{"compound": "HfO₂ on SiO₂ (both amorphous)", "system": "Hf atom (bonded to 6 O at 1.95 to 2.36 Å and 1 F at 2.09 Å; bonded to the added F; 1.4 Å into the amorphous HfO2 from the interface) at an O vacancy with added F (charge -1; 1.6 Å into the amorphous HfO2 from the interface) in a stack", "method": "r2SCAN ΔSCF on HSE06 geometries", "remark": "atoms' shifts narrowly missed their lab check; one small model of the interface; includes a wider rearrangement of the stack; atoms move off their sites; the frozen core made Hf's shifts 21% too large in test molecules", "Hf 4f XPS peak shift toward higher binding energy from the average position inside the amorphous HfO₂ before the defect is introduced [eV]": -0.16}
{"compound": "monoclinic HfO2", "space_group": "P21/c", "system": "N on O's site next to interstitial H, charge 0, on the O site with 3 Hf at 2.04 to 2.14 Å, atom: Hf with 6 O at 2.07 to 2.21 Å, 1 N at 2.11 Å and 1 H at 2.37 Å, 2.1 Å from the defect", "method": "PBEsol ΔSCF on r2SCAN geometries", "remark": "such values missed their lab check, which had only other elements; the frozen core may make Hf's shifts 10 to 20% too large", "ΔEB(Hf 4f) relative to the perfect crystal [eV]": -0.19}